Within r²SCAN, the (110) surface of antifluorite Rb2O (space group Fm-3m) (14.2 Å film) is found to have an IP of 2.17 eV. Within mTASK, the (112̄0) surface plane of MgCuAs (magnesium copper arsenide) (space group P6₃mc) (8.2-Å-thick slab) is found to have an IP of 3.39 eV. Within HSE06+D3(BJ), a 2D slab of VMoNbS₆ (vanadium molybdenum niobium sulfide) (space group Cm) (1L nanosheet) is found to have an IP of 6.25 eV. Within HSE12s, the (001) surface of TlPO3 (space group P21/c) (6.0 Å film) is found to have an IP of 7.71 eV. a (110)-oriented Al₂NP surface (space group Pmc2₁) (12.0-Å-thick slab) was studied in r²SCAN, where its IP equals 5.45 eV. Within r²SCAN, the (100) surface of Rb5H3Cl2 (space group C2/m) (12.5 Å film) is found to have an IP of 3.62 eV. The (010) surface plane of K₂ThAu₂Te₄ (potassium thorium gold telluride) (space group C2/m) (9.1-Å-thick slab) was studied in HSE06, where its IP equals 4.71 eV. Within PBEsol+D3(BJ), the (010) surface of In2Ga3P2Sb3 (space group Cm) (6.4 Å film) is found to have an IP of 4.89 eV.